LAK run on CoGe2OsY (I-4m2) (remark: doubtful: it includes the strain energy of another functional's geometry) finished: formation enthalpy = -0.4 eV atom⁻¹
PBEsol run on N-Nb2O5, (001) plane strained biaxially by -2% finished: average electron effective mass = 0.70 m₀; vs observed: Nb2O5 (α): electron mass 4 m_e (oxygen-deficient, n-type, Seebeck effect)
HSEsol run on HfRu2Ti2V2Zr (P-4m2) finished: calculated bandgap = 0.0 eV
PBEsol run on AgPd2Zr (P6_3/mmc) finished: incompressibility = 157 GPa
r²SCAN run on Ag2Cs2HfSe4 (C222) finished: atomic volume = 32 Å³ per atom
GW (G0W0@PBE) run on Pd2PtV3 (P4/mmm), +2.4% [110] uniaxial strain finished: mean density of states in a window of roughly ±0.2 eV centred on EF = 0.851 states/eV per atom
r²SCAN run on Mn3Se2Sn3Te4 (P3m1) finished: net magnetic moment μ = 1.2 μ_B/atom
PET-OMat-S (machine-learned potential) run on Ta2AsP (Imm2), Imm2 order with 17% unlike pairs finished: formation enthalpy = -0.7 eV atom⁻¹
PBEsol run on Ga6AlN6As (R3m), at 2 GPa finished: atomic volume = 12 Å³ per atom
optPBE-vdW run on MgSc2Se4 (I-4) finished: incompressibility = 25 GPa
r²SCAN run on C10H8I2N2Pt (C2/c), at 4 GPa (remark: doubtful) finished: average electron effective mass = 2.49 m₀
r²SCAN run on ordered GaAs0.4Sb0.6 (R-3m) finished: atomic volume = 22 Å³ per atom
BEEF-vdW run on AlInPSb (P3m1), lattice fixed to that of InGaPSb finished: G_VRH = 27.72 GPa, isotropic Young's modulus in the Voigt–Reuss–Hill (VRH) scheme = 70.26 GPa, elastic tensor component C11 = 90.95 GPa, elastic tensor component C12 = 34.64 GPa, elastic tensor component C13 = 22.85 GPa, elastic tensor component C33 = 110.8 GPa
LDA run on GeSn10C3 (R3m) finished: mean density of states in a window of roughly ±0.4 eV centred on EF = 0.361 states/eV per atom
AM05 run on BiIn2O5 (C2/c) finished: mean density of states in a window of roughly ±0.4 eV centred on EF = 0.266 states/eV per atom
r²SCAN run on Hf4AuAsO2 (P-6m2) finished: calculated bandgap = 0.0 eV